* NaCuO in I4/mmm, (001) in-plane biaxial strain of -1.2%: PBE theoretical smallest direct gap 1.429 eV
* MoReTe4 in P-6m2: PBE+D3(BJ) volume 24.2 Å³ per atom